Computed values

Pd₂B [Pnnm, orthorhombic], gold-for-palladium substitution, substitution level 1/16 by r²SCAN+SOC -> density of states within about 0.4 eV of the Fermi level 0.250 states/eV per atom
rock-salt InAs [Fm-3m], Bi substituting for As, 1 in 16 by hybrid DFT (HSE06) (remark: doubtful) -> density of states within about 0.4 eV of the Fermi level 0.483 states/eV per atom
ScSb₃Se₄Te₂ [Cm, monoclinic], 2D form, 2-layer by hybrid DFT (HSE06) (remark: doubtful) -> electron affinity 5.61 eV
KNaCdSnS₄ [I4̄, tetragonal], (100)-oriented surface, 7.0 Å thick film by hybrid DFT (HSE06) -> ionization energy 6.61 eV
V3Cr3Ge2 [R32], (10-10) surface, 9.4 Å film by DFT (r2SCAN) -> surface energy 2.81 J/m²
B2 rhodium aluminide, rhenium-for-rhodium substitution, substitution level 1/16 by DFT (r2SCAN) -> density of states within about 0.4 eV of the Fermi level 0.207 states/eV per atom
Zr₂AuZn [Fmmm, orthorhombic] by DFT-PBEsol -> volume 18.3 Å³ per atom
ScNiAl₄ [P2₁/m, monoclinic], (110)-oriented surface, 11.4 Å thick film by hybrid DFT (HSE06) -> density of states within about 0.2 eV of the Fermi level 0.342 states/eV per atom
tungsten digermanide [I4/mmm, tetragonal], platinum-for-tungsten substitution, substitution level 1/9 by MACE-MPA-0 (machine-learned potential) -> substitution energy 0.26 eV
Ti4Rh5Cu [P4/mmm], Au substituting for Cu, 1 in 4 by PET-OMat-S (machine-learned potential) -> substitution energy 0.27 eV
InMnI₃ [C2/m, monoclinic], (001)-oriented surface, 10.6 Å thick film by BEEF-vdW (remark: not the ground state; doubtful: it includes the strain energy of another functional's geometry) -> surface energy 0.05 J/m²
Pt₄Bi₃SbAs₄ [R3, rhombohedral] by DFT-PBEsol -> volume 21.1 Å³ per atom
Ba₃LaAg₄ [P4/mmm, tetragonal] by DFT (r2SCAN) -> lattice constant a 3.999 Å, lattice constant c 16.17 Å, density 6.309 g/cm³, mean distance to the nearest neighbour 3.389 Å, shortest distance between two atoms 3.178 Å
Li₂HgHF₆ [C2/m, monoclinic] by DFT-PBEsol -> volume 10.9 Å³ per atom
Ti₄Rh₅Al [P4/mmm, tetragonal], (110)-oriented surface, 4.1 Å thick film by hybrid DFT (HSE06) -> density of states within about 0.2 eV of the Fermi level 0.614 states/eV per atom
Sc₃Zr₅N₈ [R3̄m, rhombohedral], arsenic-for-nitrogen substitution (next to 3 Sc and 3 Zr), substitution level 1/16 by DFT-PBEsol -> substitution energy 4.56 eV
SrIn6Ga2 [P4/mmm], Zn substituting for Ga, 1 in 8 by hybrid DFT (HSE06) -> density of states within about 0.4 eV of the Fermi level 0.387 states/eV per atom
Sr₂HgAsSb [Cmc2₁, orthorhombic] by MACE-MPA-0 (machine-learned potential) -> volume 31.4 Å³ per atom
SrLa2Ag [P4mm], (110) surface, 10.6 Å film by hybrid DFT (HSE06) -> theoretical band gap 0.00 eV
La₃RhO₇ [Cmcm, orthorhombic] by DFT-PBEsol -> theoretical band gap 0.00 eV
TiV3In2C2 [P3m1], Mn substituting for Ti, 1 in 4 by PET-OMat-S (machine-learned potential) -> substitution energy 1.51 eV
hexagonal close-packed barium metal, (0001)-oriented surface, 3.6 Å thick film by DFT (LDA) -> surface energy 0.46 J/m²
Sr₂Sb₂O₂Se₃ [C2/m, monoclinic] by OFR2 -> hole mass (harmonic mean over directions) 0.334 m_e
Mg3HgZn2Te6 [P3m1], Tl substituting for Hg, 1 in 4 by r²SCAN+rVV10 (remark: doubtful: it includes the strain energy of another functional's geometry) -> substitution energy 0.65 eV
Gd₃InO₆ [Cmc2₁, orthorhombic], neutral gadolinium vacancy (site 1 of 2), 40-atom cell, chemical potentials of the pure elements by PET-OMat-S (machine-learned potential) -> formation energy 12.69 eV
Zr₄GaC₂P [P6̄m2, hexagonal] by mBEEF (remark: doubtful: it includes the strain energy of another functional's geometry) -> formation energy -1.00 eV per atom
MgFe₂ [P6₃/mmc, hexagonal], (101̄0)-oriented surface, 4.1 Å thick film by hybrid DFT (HSE06) (remark: doubtful: it includes the strain energy of another functional's geometry) -> surface energy 1.23 J/m²
Ca₄RhAg₃ [R3̄m, rhombohedral], neutral silver vacancy (next to 3 Ag, 8 Ca and 3 Rh), 32-atom cell, chemical potentials of the pure elements by DFT-PBEsol -> formation energy 0.45 eV
SrAlSiH [P3m1, trigonal], (112̄0)-oriented surface, 8.4 Å thick film by r²SCAN+D3(BJ) -> surface energy 1.15 J/m²
CrNiMo₂B₂ [Pnc2, orthorhombic] by DFT-PBEsol -> theoretical band gap 0.00 eV
CaInGe [P6₃/mmc, hexagonal], neutral calcium vacancy (next to 6 Ge), 36-site supercell by DFT (r2SCAN) -> density of states within about 0.4 eV of the Fermi level 0.148 states/eV per atom
Zn₃GeSb₄ [I4̄2m, tetragonal], neutral zinc vacancy (site 2 of 2), 32-site supercell by DFT (r2SCAN) -> mean outward shift of the defect site's first shell of neighbours -0.540 Å, largest shift of a host atom 0.581 Å